Simulation summary

Task: estimate the r²SCAN+rVV10 result for non-crystalline Sn0.49In0.29Zn0.22O1.635 (remark: a learned potential made the glass).
Answer: material density 6.412 g cm⁻³, elastic modulus 108.464 GPa, average cation coordination 5.457, mean bond distance 2.079 angstrom and energy of formation -1.723 eV per atom

Task: estimate the r²SCAN+rVV10 result for non-crystalline Ta0.54Ge0.26Ti0.2O2.27 (remark: a learned potential made the glass).
Answer: harmonic phonon specific heat at 100 K 0.152 J g⁻¹ K⁻¹, harmonic phonon specific heat at 150 K 0.226 J g⁻¹ K⁻¹, harmonic phonon specific heat at 200 K 0.284 J g⁻¹ K⁻¹, harmonic phonon specific heat at 250 K 0.329 J g⁻¹ K⁻¹, harmonic phonon specific heat at 300 K 0.363 J g⁻¹ K⁻¹ and harmonic phonon specific heat at 400 K 0.409 J g⁻¹ K⁻¹

Task: estimate the HSE06 result for Os incorporated on the Hf site in non-crystalline O0.4545Hf0.1818Si0.1818N0.1818 (remark: this method missed its lab check in oxides; a learned potential made the glass; often inside a band).
Answer: std. dev. over sites, vertical level vs. VBM, +1 → +2 0.39 eV

Task: estimate the r2SCAN result for a Zr antisite on the Al site in non-crystalline O0.6364Zr0.1818Al0.1818 (site-averaged, E_F = E_VBM, chemical potentials referenced to ω-Zr and fcc Al) (remark: the same calculation in HSE06 failed its lab check; a learned potential made the glass).
Answer: formation energy of the defect with charge +1 -2.75 eV, formation energy of the defect with charge 0 0.85 eV and formation energy of the defect with charge -1 4.37 eV